Simulation summary

## gaseous NbH⁻, quartet, anion of: niobium monohydride
ωB97M-V//ωB97X-D3(BJ) results
remark: a ground state's spin is unsure
ΔE_elec(sextet − quartet): 0.14 eV

## a-InGaO (In:Ga = 3:1), In atom (bonded to 6 O; 2.61 Å from the defect) at interstitial H (charge -1; as a hydroxyl; nearest metals In at 2.6 Å, In at 2.6 Å, In at 2.7 Å, Ga at 2.8 Å and Ga at 2.9 Å)
r²SCAN results
remark: not checked against measurements; a learned potential made the glass; it may ionize in a larger cell; metals trap two of the electrons, and in HSE06 such forms are almost never as stable as charge +1; without the cell's charged background, about 0.2 eV higher per unit of positive charge; with the core hole its sign may differ
initial-state indium 1s core-electron binding energy minus its mean value in the film without defects: 0.38 eV
In 1s BE shift (initial state only, same atom, defective minus pristine): 0.30 eV

## gas-phase reaction Al(CH3CH(CH2)CH3)2(EtCp) → Al(CH3CH(CH2)CH3)(EtCp) + CH3CH(CH2)CH3
CCSD(T)//PBE0-D3(BJ) results
remark: not checked against measurements
ΔH_rxn at 298 K: 310.6 kJ mol⁻¹

## single gas-phase pair of neutral Kr and Tc atoms, most stable electronic state found, plus sign indicates excess positive charge on the Tc side
scalar-relativistic r2SCAN results
dipole moment at a separation of 0.3 Å: -1.87 D
dipole moment at a separation of 0.35 Å: -2.31 D
dipole moment at a separation of 0.4 Å: 4.48 D
dipole moment at a separation of 0.45 Å: -0.17 D
dipole moment at a separation of 0.5 Å: -0.54 D
dipole moment at a separation of 0.6 Å: -1.53 D

## unsupported 16-cation-layer (101) slab cleaved from ferroelectric o-Hf0.5Zr0.5O2 (Pca21), polar c axis, layer-by-layer Hf/Zr ordering, no adsorbates
r2SCAN+rVV10 results
remark: this method missed its lab check; it may have no barrier to the lower form; only metastable
relative change in interlayer spacing from the bulk value for cation layers 1 and 2 (layer 1 at the positive face of the polarisation): -25.9 %
relative change in interlayer spacing from the bulk value for cation layers 2 and 3 (layer 1 at the positive face of the polarisation): 13.3 %
relative change in interlayer spacing from the bulk value for cation layers 3 and 4 (layer 1 at the positive face of the polarisation): -5.5 %
relative change in interlayer spacing from the bulk value for cation layers 4 and 5 (layer 1 at the positive face of the polarisation): 1.7 %
relative change in interlayer spacing from the bulk value for cation layers 5 and 6 (layer 1 at the positive face of the polarisation): 0.8 %
relative change in interlayer spacing from the bulk value for cation layers 6 and 7 (layer 1 at the positive face of the polarisation): 0.8 %

## the third intermediate in the aqueous cleavage of the Si-O bond of SiH-O at a corner of the cage Si4O6, whose other corners bear H (a cluster model of hydrogen silsesquioxane) by water (helped by H3PO4), 3 further explicit waters, etchant at 1 mol/L, associative path; at this point: adduct
ωB97M-V/SMD//B3LYP-D4 results
WBI of the Si–O bond to the leaving group: 0.62
partial charge on the central Si from IAO population analysis: 1.60 e
IAO charge q(O) of the leaving atom: -0.99 e

## dipolar dissociation (DD) channel e⁻ + N2O → [NO]⁻ + N⁺ + e⁻ (gas phase), parent molecule: nitrous oxide
PBE0-D3(BJ)//ωB97X-D3(BJ) results
remark: not checked against measurements
reaction threshold energy from thermochemistry at 0 K: 19.61 eV

## monoclinic Ga2O3, mercury dopant on a gallium site, on Ga bonded to 6 O at 2.00 Å on average, magnetization 2 μB per cell at charge +1 and 1 μB per cell at charge 0
HISS results
remark: such values missed their lab check
vertical luminescence energy for conduction-band electron capture, initial defect charge +1: 2.90 eV
vertical photoionisation energy for electron release from charge state 0: 4.76 eV

## 4H-CSi, scandium dopant on a silicon site, at the 2a Wyckoff position with 4 C nearest neighbours, average distance 1.88 Å
DD-RSH-CAM results
remark: a lower state may be missing; a further charge may be stable; this method missed its lab check
highest stable defect charge state: 1 e
lowest charge state that is stable: -1 e

## zinc-blende BP, molybdenum dopant on a boron site, q = -1, defect density 1×10²⁰ cm⁻³, without phonon-carrier scattering
HSE06 (partly with r2SCAN force constants) + T-matrix and Boltzmann transport results
remark: the same calculation in r2SCAN missed its lab check on dopants that give free carriers; from a small supercell, whose images affect the defect strongly
κ_L (300 K, defect mass perturbation only): 162 W/m-K
phonon thermal conductivity at 300 K with defect-induced force-constant changes but no mass difference: 239 W/m-K

## the reaction CH3CC(O)CCHCHC* + O* → CH2CC(O)CCHCHC* + OH* on Ir(111)
optB88-vdW//rev-vdW-DF2 results
remark: the same calculation in rev-vdW-DF2 missed its lab check
barrier height from the separately adsorbed reactants: 1.20 eV

## a-InGaZnO4, O atom (bonded to 1 In, 2 Ga and 1 Zn; 2.77 Å from the defect) at an O vacancy holding one H (charge -1; as H on metal; the missing O was bonded to 1 In, 1 Ga and 1 Zn; nearest metals Zn at 2.0 Å, In at 2.1 Å, Ga at 2.2 Å, Ga at 2.6 Å and Ga at 2.9 Å)
LAK on r2SCAN geometries results
remark: such values missed their lab check; a learned potential made the glass; it may ionize in a larger cell; metals trap two of the electrons, and in HSE06 such forms are almost never as stable as charge +1
¹⁷O QCC (C_Q): -2.90 MHz

## reaction Ru(dmbd)(CO)3* → Ru(CO)3* + dmbd* on Ru(10-15), dmbd: 2,3-dimethylbutadiene
RPBE//rev-vdW-DF2 results
remark: the path may rise further; it probably has a faster way to split; only an estimate, as no saddle converged
energy barrier for the surface reaction from the adsorbed initial state: 1.00 eV
saddle-point energy with respect to the gaseous reactant: -0.38 eV

## gaseous ZrClI, name: chloroiodozirconium
B2GP-PLYP-D3(BJ)//ωB97X-D3(BJ) results
remark: not checked against measurements; a ground state's spin is unsure; probably a little low, as the bonds to iodine come out too short
VDE of the anion: 1.54 eV

## Hf0.5Zr0.5O2 in the tetragonal P42/nmc structure with Sc replacing 6.25% of the cations, charge-balanced by vacancies on 1.56% of the O sites, on a (111) polar-phase template at +2% epitaxial strain, in its own energetically favored orientation, one Hf15Zr15Sc2O63 quasirandom configuration
r²SCAN results
remark: not checked against measurements; the tetragonal cell is distorted, and is tetragonal only on average
pseudocubic short-axis length: 5.097 Å
intermediate pseudocubic lattice constant: 5.116 Å
largest pseudocubic lattice parameter: 5.225 Å

## a-AlF3, reaction Al(HCOO)3* → Al vacancy + Al(HCOO)3(g) at a top Al atom (originally bonded to 5 F), A = 1.39 nm² per surface cell
RPBE//r2SCAN+rVV10 results
remark: not checked against measurements; one site of one small amorphous model
etch product desorption energy: 1.69 eV